Computed values

Task: estimate the PET-OMat-S+D3(BJ) (machine-learned potential) result for In3GaN4 (space group P-43m) (+1.5% biaxial strain in the (001) plane).
Answer: atomic volume 14.8 Å³ per atom

Task: estimate the PBE+D3(BJ) result for VW₂NbS₈ (space group Pmm2) (-1.6% biaxial strain parallel to (010)).
Answer: atomic volume 17.0 Å³ per atom

Q: What does DFT (PBEsol) give for NbW4 (space group C2/m)?
A: The atomic volume is 16.0 Å³ per atom.

Q: What does DFT-LDA give for ordered Si₀.₅Ge₀.₅ (space group P-3m1)?
A: The atomic volume is 20.6 Å³ per atom.

Q: What does DFT (PBEsol) give for HgCd₅Se₅Te (space group Cm)?
A: The atomic volume is 29.3 Å³ per atom.

Q: What does MACE-MPA-0 (machine-learned potential) give for MnFePt2Ni4 (space group C2/m) (+1.5% uniaxial strain along [001])?
A: The atomic volume is 12.8 Å³ per atom.

Q: What does MACE-MPA-0 (machine-learned potential) give for ordered Sn₀.₂Ge₀.₈Se (space group Cm) (-2% biaxial strain parallel to (001))?
A: The atomic volume is 24.5 Å³ per atom.

Task: estimate the PET-OMat-S (machine-learned potential) result for Nb₄FeS₈ (space group F-43m).
Answer: atomic volume 19.6 Å³ per atom